{"formula": "Cu2InAlS2TeSe", "sg": "P1", "case": "1 + 1 superlattice", "xc": "DFT (r2SCAN)", "E_form [eV per atom]": -0.64}
{"formula": "Co₂Cu₃Pd₃", "sg": "No. 47", "case": "1/1 SL", "xc": "v2-sregTM", "remark": "doubtful: the run may have ended in a false, metastable or unconverged electronic or spin state", "DOS within ~0.4 eV of E_F [states/eV per atom]": 0.733, "spin polarization P close to the Fermi level [%]": -56.23, "maximum local spin moment [μ_B]": 2.177}
{"formula": "L12 VRh₃", "xc": "hybrid DFT (HSE06)", "DOS within ~0.4 eV of E_F [states/eV per atom]": 0.429}
{"formula": "Pd5Pt5Ru2", "sg": "Pmmm", "case": "1 + 1 superlattice", "xc": "DFT (r2SCAN)", "DOS within ~0.4 eV of E_F [states/eV per atom]": 1.436}
{"formula": "La₂CoNi", "sg": "No. 164", "case": "1/1 SL", "xc": "DFT (PBEsol)", "cell volume per atom [A^3/atom]": 21.5}
{"formula": "NiAs-type AlP", "measured": "AlP (F-43m): Debye temperature = 687 K (300 K)", "xc": "DFT (PBEsol)", "elastic constant C33 [GPa]": 192.9, "elastic constant C44 [GPa]": 44.80, "Hill-averaged Poisson ratio": 0.304, "isotropic aggregate V_P [km s⁻¹]": 7.644, "polycrystalline transverse sound velocity [km s⁻¹]": 4.053, "θ_D from elastic constants [K]": 536.5}
{"formula": "SiGeO₄", "sg": "No. 82", "case": "1/1 SL", "xc": "DFT (r2SCAN)", "remark": "doubtful: two programs disagree under PBEsol", "directional harmonic mean hole mass ⟨1/m_h*⟩⁻¹ [m_0]": 4.971}
{"formula": "Cs₂MnCdBr₆", "sg": "No. 164", "case": "1/1 SL", "xc": "LDA+SOC", "magnetic moment per atom [Bohr magnetons per atom]": 0.50}
{"formula": "Ti₂Cu₅Ni₅", "sg": "No. 47", "case": "1/1 SL", "xc": "DFT (PBEsol)", "cell volume per atom [A^3/atom]": 11.5}
{"formula": "Cd₂Mg₄S₂Te₃Se", "sg": "No. 8", "xc": "PET-OMAD-S (machine-learned potential)", "cell volume per atom [A^3/atom]": 28.7}
{"formula": "Sc2GeTe", "sg": "R-3m", "xc": "DFT (LDA)", "remark": "doubtful: it includes the strain energy of another functional's geometry", "E_form [eV per atom]": -1.08}
{"formula": "CaTlSCl", "case": "2D slab, parallel-stacked bilayer, Tl on top of S", "xc": "hybrid DFT (HSE06)", "remark": "doubtful", "electron affinity (EA) [eV]": 6.09}